DFT-PBEsol gives hexagonal Sc4CdPb [No. 187] (ε_[1-100] = +2%, uniaxial) a density of states within about 0.2 eV of the Fermi level of 1.380 states/eV per atom, an energy relative to the unstrained cell of 1.835 meV/atom and a uniaxial stress, positive in tension of 1.388 GPa.
DFT-PBEsol predicts that hexagonal Ba2H3NO6 [No. 189] has an energy of formation of -1.6 eV per atom.
RPBE predicts that trigonal InTiAs2 [No. 156] has a net moment of 0.2 μB per atom.
PBE+rVV10L predicts that B2NAs [P-6m2] has an energy of formation of 0.7 eV per atom.
DFT-PBEsol predicts that a nanosheet of BiSbS3 has a lattice constant a of 3.927 Å, a mean distance to the nearest neighbour of 2.725 Å, a height between the outermost atoms of 6.535 Å, a shortest distance from Bi to its first shell of neighbours of 2.712 Å and a longest distance from Bi to its first shell of neighbours of 2.946 Å.
PBE+D3(BJ) gives monoclinic AgP2TaSe6 [No. 5] an energy of formation of -0.2 eV per atom.
DFT-r2SCAN predicts that hexagonal GeMn3CoO7 [No. 173] has a largest spin moment on one atom of 4.350 μB.
DFT-PBE gives hexagonal AgCu2Al [No. 187] a mean Fermi velocity of 9.489 10⁵ m/s.
PET-MAD-S 1.6+D3(BJ) (machine-learned potential) gives a nanosheet of ZrSnS4 (uniaxially strained in-plane by +0.75%, normal to a shortest lattice vector) an energy relative to the unstrained cell of 0.355 meV/atom and a uniaxial stress, positive in tension of 0.416 N/m.
MS2 predicts that hexagonal MgY2S4 [No. 187] (remark: doubtful: it includes the strain energy of another functional's geometry) has an energy of formation of -1.9 eV per atom.
MACE-MPA-0 (machine-learned potential) gives rhombohedral IrCo [No. 166] ((0001) biaxial strain, ε = -1%) a volume of 13 Å³ per atom.
PBE+rVV10L predicts that orthorhombic Fe2CoPt [No. 25] ((001) biaxial strain, ε = -0.8%) has a net moment of 1.9 μB per atom.